Calculated properties

Task: estimate the PBEsol (partly with r2SCAN force constants) + T-matrix and Boltzmann transport result for an interstitial Zn atom (Znᵢ) in AsGa (+2 charge state, 1 × 10²⁰ defects per cm³, excluding phonon scattering by free carriers) (remark: the same calculation in r2SCAN missed its lab check on dopants that give free carriers; the defect's scattering is probably a little low).
Answer: lattice thermal conductivity (T = 300 K, boundary mean free path Λ_b = 20 nm) 4.58 W/(m K), lattice thermal conductivity (T = 300 K, boundary mean free path Λ_b = 100 nm) 8.40 W/(m K) and lattice thermal conductivity (T = 300 K, boundary mean free path Λ_b = 1000 nm) 14.3 W/(m K)

Q: What does r2SCAN+SOC give for Au2TiAl (Fm-3m) (r2SCAN structure) (remark: the lattice has imaginary phonons at 295 K in one or more functionals)?
A: The ρλ at constant λ is 13.6 ×10⁻¹⁶ Ω m².

Q: What does rev-vdW-DF2 give for the band of the Si-O stretch of OH bonded to Si (mixed with the motion of the slab's own bonds; the higher in wavenumber of 2 such; one mode per cell) at the reacting site before the step O-H* + Si2Cl6 → O-Si(SiCl3)Cl2* + HCl (SiCl3 = trichlorosilyl) on amorphous SiO2 with 4.1 OH per nm² (1.5 nm² cell) (remark: one small patch, and a learned potential made the glass)?
A: The bond length averaged over the stretching bonds is 1.634 Å.

Q: What does HSE06-D3(BJ)//r2SCAN+rVV10 give for the reaction N-GaMe2* + H → N-GaMe* + CH4 (ligand's removal by a hydrogen atom; following N-H* + GaMe3 → N-GaMe2* + CH4; the grafted Ga is bonded to one N and one NH2 of the surface) on GaN(10-10) surface with every top-layer Ga capped by one NH₂ and every top-layer N capped by one H (periodic surface cell, 0.99 nm²) (remark: not checked against measurements; that state lies past the path's highest saddle)?
A: The energy of adsorption before reaction, with negative values for bound states is -0.02 eV.

Task: estimate the rev-vdW-DF2 result for the reaction Co(tmeda)Cl2* → CoCl2* + tmeda* on Co(0001) (tmeda: tetramethylethylenediamine) (remark: this method missed its lab check; a bond is so stretched that an adsorbate may be little more than its pieces; a lower path, on which other bonds change too, may exist; the barrier may be far too high, as the path may not begin at the reactant's lowest pose; it probably has a faster way to split; only an estimate, as no saddle converged).
Answer: energy barrier for the surface reaction from the adsorbed initial state 1.74 eV

Q: What does HSE06 hybrid DFT give for BNi₃ (Pnma) (r2SCAN-relaxed structure, c < a < b)?
A: The ρλ along the a axis at constant λ is 15.4 ×10⁻¹⁶ Ω m², the b-axis ρ₀λ figure of merit in the constant-mean-free-path approximation is 8.66 ×10⁻¹⁶ Ω m², the ρ₀λ product along c (constant mean free path approximation) is 9.54 ×10⁻¹⁶ Ω m² and the ρ_0λ from the directionally averaged conductivity in the constant-mean-free-path approximation is 10.5 ×10⁻¹⁶ Ω m².

Q: What does HSE06 hybrid DFT give for Zn on Si's site next to a vacancy of Si in diamond cubic Si (Fd-3m) (net spin 1 μB at charge -1 and 2 μB at charge -2, in a metastable form at charge -2) (remark: it has rearranged away from the named sites; the spin is unsure; such values missed their lab check)?
A: The spectral width of the emission at T = 0 K (e⁻ capture, initial q = -1) is 0.07 eV and the emission FWHM at 0 K for hole capture in charge state -2 is 0.06 eV.

Q: What does a mean-field microkinetic model on rev-vdW-DF2 (worse than guessing on published processes) give for thermally activated (plasma-free) ALD of CoAl on CoAl(110) exposing both Al and Co, half-cycles in the order Co(CO)₃(NO), Al(CH₃)₃ (doses: 10 Pa for 2 s then 100 Pa for 10 s, with 5 s purges) (remark: this model missed its lab check; growth from the precursor alone may be false; the model has no sink for the precursor's carbon, so any that stays limits growth; saturation is unsure, as dense layers rebuild the surface; self-limited growth, with solid C favoured)?
A: The net Al GPC at 400 °C is 9.6 atoms/nm² and the net Co GPC at 400 °C is 13 atoms/nm².

Q: What does DFT (PBEsol) give for cadmium-doped wurtzite ZnO (25% of cation sites) ((0001) thin film under +3% biaxial strain, one quasirandom Zn₃₆Cd₁₂O₄₈ supercell) (remark: not checked against measurements; the gap is narrow, which makes responses unsure)?
A: The piezoelectrically stiffened longitudinal sound velocity along the c axis is 5.17 km/s.

Task: estimate the optB88-vdW//rev-vdW-DF2 result for the elementary step SiI₂CH₃* + * → CH₃* + SiI₂* on Mo(110) (remark: the same calculation in rev-vdW-DF2 missed its lab check; a reactant or product has no intact minimum; further bonds break past the saddle).
Answer: energy barrier for the surface reaction from the adsorbed initial state 1.04 eV

Task: estimate the HSE06 + Boltzmann transport with a constant mean free path result for V3GeN (Cmcm) (r2SCAN structure, axes a < c < b) (remark: not checked against measurements; a lower, magnetic state may exist).
Answer: three-axis average of the transverse orbital MR at a field-mean free path product of 100 T nm 1.8 %, three-axis average of the transverse orbital MR at a field-mean free path product of 1000 T nm 37 %, orbital contribution to the longitudinal magnetoresistance at Bλ = 100 T nm, averaged over x, y and z 0.73 % and orbital contribution to the longitudinal magnetoresistance at Bλ = 1000 T nm, averaged over x, y and z 13 %

Q: What does PBEsol on r2SCAN geometries give for Cd on In's site at the intrinsic stacking fault on (111) in InP (F-43m) (charge -1) (remark: not checked against measurements)?
A: The dopant segregation energy at the site closest to the fault plane, taken from the side of the polar fault with the lower dopant energy, negative values meaning segregation is favored is 0.025 eV and the dopant segregation energy at the most favorable site near the fault, taken from the side of the polar fault with the lower dopant energy, negative values meaning segregation is favored is 0.006 eV.

Q: What does r2SCAN ΔSCF on HSE06 geometries give for an O atom (bonded to 3 Hf at 2.04 to 2.11 Å; 4.2 Å from the defect's centre; 1.6 Å into the amorphous HfO2 from the interface) at interstitial H (charge +1; 4.6 Å into the amorphous HfO2 from the interface) in a stack of a-HfO₂ on a-SiO₂ (remark: atoms' shifts narrowly missed their lab check; one small model of the interface)?
A: The O 1s chemical shift relative to the same atom in the absence of the defect is 0.18 eV.

Task: estimate the r2SCAN-D4//ωB97X-D3(BJ) result for FeH(CO)₄⁺ formation from gas-phase FeH₂(CO)₄ (e⁻ + FeH₂(CO)₄ → FeH(CO)₄⁺ + H + 2e⁻) (remark: not checked against measurements).
Answer: 0 K thermochemical threshold energy 11.18 eV

Task: estimate the HSE06 on r2SCAN geometries result for a Zn atom (bonded to 4 O at 1.87 to 2.03 Å) in amorphous In-Zn oxide (In:Zn = 1:3) (defect-free, quenched sample 3) (remark: such values missed their lab check; a learned potential made the glass; the sign means little, as η is near 1).
Answer: ⁶⁷Zn C_Q -26.5 MHz

Q: What does DFT (PBEsol) give for B atoms randomly occupying interstitial sites in Rh (Fm-3m) (defect-to-lattice-site ratio 2.9:100)?
A: The root-mean-square displacement of atoms from their ideal lattice positions is 0.06 Å, the largest principal strain against the perfect crystal at equal volume (in any cell, uncertain by up to 2 points) is 0.1 % and the average interstitial–Rh coordination number is 6.

Task: estimate the PBE0-D3(BJ)//ωB97X-D3(BJ) result for the gas-phase ion-pair formation e⁻ + C(OH)2 → C(OH)⁺ + OH⁻ + e⁻ (remark: not checked against measurements).
Answer: 0 K thermochemical threshold energy 11.22 eV

Task: estimate the HSE06-D3//r2SCAN+rVV10 result for benzotriazole adsorbed on fluorinated monoclinic HfO2(-111), with 18.3 F per nm² (molecular adsorption, coverage 0.76 nm⁻²) (remark: not checked against measurements; the surface is metastable, as it has a lower form; a bond of the surface opens).
Answer: energy of adsorption, negative when adsorption is favorable -1.70 eV

Q: What does DD-PBE0 give for fluorine substituting for oxygen in amorphous indium gallium oxide with In:Ga = 2:1 (O site, d(O–In) = 2.12, 2.15, 2.24, 2.26 Å in the pristine structure) (remark: a learned potential made the glass; not checked against measurements; one site in one model)?
A: The charge-state transition level (+1/-1) under the CBM is -0.70 eV.

Task: estimate the ωB97M-V//ωB97X-D3(BJ) result for CH₂Br⁺ formation from gas-phase CH₃Br (e⁻ + CH₃Br → CH₂Br⁺ + H + 2e⁻).
Answer: 0 K thermochemical threshold energy 12.82 eV

Task: estimate the optB88-vdW//r2SCAN+rVV10 result for tetrakis(dimethylamido)hafnium adsorbed on a full inhibitor layer of bis(dimethylamino)dimethylsilane (bound by SiMe2(NMe2)2 → SiC4H12N* + C2H6N*; 1.3 per nm²), less one molecule per cell, on bare tungsten(110) (simulation cell cross-section 1.48 nm²) (remark: not checked against measurements).
Answer: adsorption energy of the intact molecule, negative when bound -2.12 eV

Task: estimate the ωB97M-V//ωB97X-D3(BJ) result for the gas-phase dissociation AsH(NHMe)2⁺ → AsH(NHMe) + NHMe⁺ (rearranged) (remark: not checked against measurements).
Answer: energy change on dissociation at 0 K 0.62 eV

Task: estimate the rev-vdW-DF2 result for CH₃CH(CH₃)CH(CH₃)CH₃* → CH₃CH(CH₃)C(CH₃)CH₃* + H* on Ru(0001) (remark: not checked against measurements).
Answer: ΔE_rxn (species adsorbed separately) 0.07 eV

Task: estimate the LAK + Boltzmann transport with a constant relaxation time result for GePtSr (P2₁3) (structure optimized with r2SCAN) (remark: the same calculation in r2SCAN missed its lab check on Hall coefficients for a constant mean free path).
Answer: weak-field ordinary Hall coefficient at 295 K 12.5 ×10⁻¹⁰ m³/C